First-principles data

AgSn4(101) [P4/nbm, no. 125] (4.4 Å slab) was studied in LDA (remark: doubtful), where its D(E) averaged from about 0.2 eV below to about 0.2 eV above EF equals 0.396 states/eV per atom. Co2MgNb [P4/mmm, no. 123] was studied in HSE06, where its D(E) averaged from about 0.2 eV below to about 0.2 eV above EF equals 0.330 states/eV per atom, its electron spin polarization in an energy window around EF equals -0.92 % and its largest atomic spin magnetic moment equals 1.470 Bohr magnetons. The (010) surface of K2SrZn2S4 [C2/m] (6.0 Å film) was studied in HSE06, where its calculated direct gap Eg,dir equals 2.613 eV. A tellurium-on-sulfur substitution in In2NbS6Ta2 [C2, no. 5] (1 out of 18) was studied in optB88-vdW (remark: doubtful: it includes the strain energy of another functional's geometry), where its substitution energy E_sub equals 1.91 eV. Within PBEsol, the (100) surface of Sn3Si6C [Imm2] (7.8 Å film) is found to have a work function Φ of 4.40 eV. Within r2SCAN, Al3MgPd4 [Im-3m, no. 229] is found to have a volume of 14.5 Å3/atom. Pu2SOF2 [P-4m2] was studied in r2SCAN (remark: doubtful), where its D(E) averaged from about 0.4 eV below to about 0.4 eV above EF equals 0.846 states/eV per atom and its electron spin polarization in an energy window around EF equals 100 %. A neutral vacancy on the tin sublattice in ordered BaAg2Sn0.5Ge1.5 [P-4m2, no. 115] (supercell size: 40 atoms, reference: pure elements) was studied in r²SCAN+SOC (remark: doubtful), where its E_f equals 1.07 eV. Within LDA, AsScTeY(11-20) [R3m, no. 160] (8.0 Å slab) is found to have a work function Φ of 3.78 eV. CuLa2Mg4Pt(010) [Amm2, no. 38] (6.5 Å slab) was studied in PBEsol, where its D(E) averaged from about 0.2 eV below to about 0.2 eV above EF equals 0.707 states/eV per atom. A neutral Se-on-Sb antisite (site 1 of 2) in Sb2SnSe5 [P1] (32-atom cell) was studied in PBEsol+D3, where its calculated largest spacing between adjacent energy levels near the Fermi level equals 0.866 eV and its calculated ε(lowest unoccupied) − ε(highest occupied) equals 0.000 eV. Ge2Se6Sn [C2/c, no. 15] was studied in HSE06, where its volume equals 29.7 Å3/atom.